Calculated properties

the Fm-3m lead selenide (110)/P-4m2 Ga₂AsP(112) [zincblende (110)] heterojunction was studied in r2SCAN+rVV10 with HSE06 band edges (remark: this method missed its lab check), where its valence band lineup (PbSe measured from Ga₂AsP) equals 0.20 eV and its conduction band lineup (PbSe measured from Ga₂AsP) equals -1.41 eV.
Fd-3m MgSc2S4(110) on Fd-3m C(110) was studied in r2SCAN+rVV10 with HSE06 band edges, where its valence band lineup (MgSc₂S₄ measured from C) equals -0.19 eV and its conduction band lineup (MgSc₂S₄ measured from C) equals -2.88 eV.